monoclinic ScCu₂O₄ (C2/c, No. 15), La_{Sc} defect, substituted fraction x = 1/4 | r2SCAN (remark: doubtful: the cells may differ in a second way, such as a distortion that only some of them made, so their differences needn't come from the stated change) | substitution energy E_sub: -0.02 eV
hexagonal Sc₆FeSe₂ (P6̄2m, No. 189) | PET-OMat-S (machine-learned potential) | volume per atom: 19.8 Å^3/atom
orthorhombic CrRh (Cmmm, No. 65), (100) slab, slab thickness = 11.4 Å | HSE06 | work function Φ: 4.85 eV
hexagonal Zr₃Ti₃GaBiSb (P6̄, No. 174) | PBEsol | power reflection coefficient at 589 nm: 44.65 % | 589 nm refractive index: 3.020 | 589 nm extinction coefficient: 2.380 | 193 nm refractive index: 1.980 | 193 nm extinction coefficient: 2.649